First-principles data

cubic rhodium aluminide (RhAl) in Pm-3m, Ar bound to the Al vacancy, Ar next to 8 Rh and 6 Al, including the vacancy's formation, Ar taken from Ar gas, removed Al referred to the pure element by PBEsol on rescaled r2SCAN geometries (remark: not checked against measurements) -> solution energy (without zero-point energy) 7.78 eV, solution energy (with zero-point energy from r2SCAN) 7.83 eV
an extra Ni atom in amorphous Ta3N5, charge +3, Fermi level at mid-gap, mean over cells' lowest sites by HSE06 on r2SCAN geometries (remark: not checked against measurements; a learned potential made the glass) -> solution energy (against a free Ni atom) -4.25 eV
Ti in P63/mmc, interstitial Ir by RPBE on r2SCAN geometries (remark: not checked against measurements) -> solution energy (against bulk Ir) 0.41 eV
hexagonal niobium diboride (NbB2) in P6/mmm, Si_{B} by RPBE on r2SCAN geometries (remark: not checked against measurements) -> solution energy (against bulk Si and bulk B) 3.08 eV
orthorhombic titanium disilicide (TiSi2) in Fddd, Ca_{Si} by PBEsol on r2SCAN geometries (remark: not checked against measurements) -> solution energy (against bulk Ca and bulk Si) 3.21 eV
extra Sn atom in amorphous SiO2 with one OH group per six Si, charge 0, mean over cells' lowest sites by DD-PBE0 on r2SCAN geometries (remark: not checked against measurements; the glass is a bond-switching model) -> solution energy (against a free Sn atom) -1.72 eV
trigonal divanadium nitride (V2N) in P-31m, Mg_{i} by r2SCAN meta-GGA (remark: not checked against measurements; it pushes an atom of V off its site) -> solution energy (against bulk Mg) 6.71 eV
NbSi2 in P6222, Na on Nb's site, rich limits set by the pure elements or spontaneous vacancies, ignoring other compounds by optB86b-vdW on r2SCAN geometries (remark: not checked against measurements) -> solution energy (Nb-rich, Na from bulk Na) 3.91 eV, solution energy (Si-rich, Na from bulk Na) 2.32 eV
trigonal Ni2Al3 in P-3m1, Ca_{Al}, the lowest of the inequivalent sites by RPBE on r2SCAN geometries (remark: not checked against measurements) -> solution energy (against bulk Ca and bulk Al) 2.37 eV
an extra Co atom in amorphous TeO2, charge 0, mean over cells' lowest sites by HSE06 on r2SCAN geometries (remark: not checked against measurements; a learned potential made the glass) -> solution energy (against a free Co atom) -4.12 eV
cubic RuTi in Pm-3m, Pd_{Ru}, rich limits set by the pure elements or spontaneous vacancies, ignoring other compounds by PBEsol on r2SCAN geometries (remark: not checked against measurements) -> solution energy (Ru-rich, Pd from bulk Pd) 0.71 eV, solution energy (Ti-rich, Pd from bulk Pd) -0.80 eV
hexagonal titanium diboride (TiB2) in P6/mmm, Bi_{B} by PBEsol on r2SCAN geometries (remark: not checked against measurements; may not be converged with the cell's size) -> solution energy (against bulk Bi and bulk B) 11.97 eV
added Mg atom in a-ZrSiO4, charge +2, Fermi level at mid-gap, mean over cells' lowest sites by DD-PBE0 on r2SCAN geometries (remark: not checked against measurements; a learned potential made the glass) -> solution energy (against a free Mg atom) -5.68 eV
an extra In atom in amorphous W4N, relaxed from the largest voids, mean over sites by r2SCAN meta-GGA (remark: not checked against measurements; a learned potential made the glass; an estimate, as the glass settled further at some sites) -> solution energy (against bulk In) 1.71 eV
ScAl in Pm-3m, B trapped at a vacancy of Al, B next to 8 Sc and 6 Al, including the vacancy's formation, B taken from α-rhombohedral B, removed Al referred to the pure element by r2SCAN+rVV10 on rescaled r2SCAN geometries (remark: not checked against measurements) -> solution energy (without zero-point energy) 1.72 eV
orthorhombic zirconium disilicide (ZrSi2) in Cmcm, Ti_{Zr} by r2SCAN meta-GGA (remark: not checked against measurements) -> solution energy (against bulk Ti and bulk Zr) 0.62 eV
single Ag interstitial in amorphous SiOₓ, x = 1.5, charge +1, Fermi level at mid-gap, mean over cells' lowest sites by PBEsol on r2SCAN geometries (remark: not checked against measurements; the glass is a bond-switching model) -> solution energy (against bulk Ag) 2.65 eV, solution energy (against a free Ag atom) -0.43 eV
hexagonal Ta5N6 in P6_3/mcm, Ti_{Ta}, the lowest of the inequivalent sites by RPBE on r2SCAN geometries (remark: not checked against measurements) -> solution energy (against bulk Ti and bulk Ta) -1.68 eV
added Ga atom in a-Y2O3, charge 0, mean over cells' lowest sites by r2SCAN+rVV10 on r2SCAN geometries (remark: not checked against measurements; a learned potential made the glass; the glass settled further in some cells) -> solution energy (against bulk Ga) 1.39 eV, solution energy (against a free Ga atom) -1.64 eV
ZrB2 in P6/mmm, Ga on B's site by RPBE on r2SCAN geometries (remark: not checked against measurements; may not be converged with the cell's size) -> solution energy (against bulk Ga and bulk B) 2.98 eV
vitreous As2Se3, one NH3 molecule, at one cell's lowest site, centred 1.93 Å from the nearest atom of the undisturbed glass, closest contact N to As 2.05 Å by r2SCAN on r2SCAN+rVV10 geometries (remark: not checked against measurements; a learned potential made the glass; bonds of the glass change) -> solution energy (from the free gas, negative if bound) -0.49 eV
vitreous ZnSnO3, one H2O molecule, at one cell's lowest site, centred 1.4 Å from the nearest atom of the undisturbed glass, closest contact H to O 1.35 Å by rev-vdW-DF2 on r2SCAN+rVV10 geometries (remark: not checked against measurements; a learned potential made the glass; bonds of the glass change; for the intact gas, which may also react with the glass; the energy may include a settling of the glass) -> solution energy (from the free gas, negative if bound) -0.17 eV
HfC in Fm-3m, Mo on Hf's site, rich limits set by the pure elements or spontaneous vacancies, ignoring other compounds by optB86b-vdW on r2SCAN geometries (remark: not checked against measurements) -> solution energy (Hf-rich, Mo from bulk Mo) 1.40 eV, solution energy (C-rich, Mo from bulk Mo) -0.01 eV
cubic hafnium nitride (HfN) in Fm-3m, Sb_{Hf} by PBEsol on r2SCAN geometries (remark: not checked against measurements) -> solution energy (against bulk Sb and bulk Hf) 7.19 eV